Simulation summary

1. I₂O₆Zn (space group P3, No. 143), isolated sheet, N = 2 layers: PBE+D3 (remark: doubtful) electron affinity 2.37 eV